Simulation summary

r2SCAN on HSE06 geometries predicts that Si on Hf's site next to Si on Hf's site in HfZrO4 (Pc) (polar orthorhombic phase, Hf and Zr in alternate (001) planes, charge +1, spin 1/2, about C1 symmetry, nucleus: O with 1 Si at 1.75 Å and 2 Zr at 2.18 to 2.32 Å, 2.21 Å from the atom with the most spin) (remark: a lower, rearranged state exists; in a test radical the isotropic part was over 25% off the all-electron value) has an isotropic hyperfine parameter a for ¹⁷O of -55.5 MHz and an axial component of the ¹⁷O hyperfine tensor, (A∥ − A_iso)/2 of -43.6 MHz.